Within r2SCAN+rVV10, lone W atom on a substrate-free pristine 1T-PtS2 single layer (remark: not checked against measurements; assumes that the spin changes freely; at its deepest site the atom has taken the place of one Pt, which it pushed off) is found to have a barrier to pass through the sheet from its deepest site of 1.97 eV.
A C atom (bonded to H, O and 2 C) of intact adsorbed AlMe2(OiPr) on bare anatase-phase TiO2 (101) substrate (at a coverage of 0.86/nm²) was studied in r2SCAN ΔSCF on r2SCAN+rVV10 geometries (remark: not checked against measurements), where its core-level C 1s binding-energy shift (relative to C bonded to H, O and 2 C in gaseous AlMe2(OiPr)) equals -0.35 eV, its initial-state part of the C 1s shift (relative to C bonded to H, O and 2 C in gaseous AlMe2(OiPr)) equals 0.93 eV and its final-state (screening) part of the C 1s shift (relative to C bonded to H, O and 2 C in gaseous AlMe2(OiPr)) equals -1.28 eV.